formula, space group, system, theory, remark, result
cubic Pt, "Fm-3m, no. 225", Y on Pt's site at the coherent twin boundary on (111), RPBE on r²SCAN geometries, not checked against measurements, "E_seg at the site nearest the fault plane, negative for binding -0.085 eV; ΔE_seg (most favorable site near the fault, negative = segregation favored) -0.159 eV"
hexagonal CdSe, "P6_3mc, no. 186", "Br on Se's site at the I2 stacking fault on (0001), q = +1", HSE06 on r²SCAN geometries (VASP), not checked against measurements; uncertain by about 0.01 eV from the potential step across the fault, "dopant segregation energy at the site closest to the fault plane, taken from the side of the polar fault with the lower dopant energy, negative values meaning segregation is favored 0.021 eV; minimum segregation energy over sites near the planar fault, for the side of the polar fault on which the defect has the lower energy, negative if bound to the fault -0.003 eV"
cubic RuAl, "Pm-3m, no. 221", Nb on Ru's site at the top of the slip by [001] on (110), RPBE on r²SCAN geometries, "not checked against measurements; the straight path's top, though a path that relaxes sideways is lower", "E_seg at the site nearest the fault plane, negative for binding -0.189 eV; fault segregation energy on the r2SCAN ground-state site near the fault, not the most stable site in this method, negative means binding -0.098 eV"
hexagonal Re, "P6_3/mmc, no. 194", interstitial H at the I2 stacking fault on (0001), r²SCAN, not checked against measurements, "minimum segregation energy over the fault sites (E_seg < 0 when bound) 0.133 eV; ΔE_seg (most favorable site near the fault, negative = segregation favored) 0.070 eV"
cubic Al, "Fm-3m, no. 225", S on Al's site at the coherent twin boundary on (111), RPBE on rescaled r²SCAN geometries (VASP), not checked against measurements; a lower structure may be missing, "E_seg at the site nearest the fault plane, negative for binding -0.197 eV"
Hf, P63/mmc, Re on Hf's site at the I2 stacking fault on (0001), r²SCAN, not checked against measurements; a lower structure may be missing, "E_seg at the site nearest the fault plane, negative for binding -0.002 eV; ΔE_seg (most favorable site near the fault, negative = segregation favored) -0.175 eV"
B in place of one Ni atom 1.4 Å below the Al-terminated NiAl(100) surface, -, B relaxes off the site, BEEF-vdW on rescaled rev-vdW-DF2 geometries, the same calculation in rev-vdW-DF2 missed its lab check on pure metals, "solute segregation energy (zero at the corresponding site 4.3 Å deep, negative where this site is more stable) -1.67 eV"
hexagonal Ti, "P6_3/mmc, no. 194", Pb on Ti's site at the top of the slip by 1/3[-12-10] on (10-10), r²SCAN, not checked against measurements; this method probably overstates the magnetism, "E_seg at the site nearest the fault plane, negative for binding -0.252 eV; ΔE_seg (most favorable site near the fault, negative = segregation favored) -0.424 eV"